Computed values

Crystal & Space group & Functional & Result \\
\hline
BaVSbO6 & P312 & hybrid DFT (HSE06) & strong-absorption onset (α = 10 μm⁻¹) 3.814 eV; R(589 nm) 13.26 %; real refractive index (589 nm) 2.146; imaginary refractive index (589 nm) 0.000; real refractive index (193 nm) 2.340; imaginary refractive index (193 nm) 0.427 \\
intermetallic Ni6Ag2SnPb11 & Pm & DFT-PBEsol & cell volume per atom 21.8 Å^3/atom \\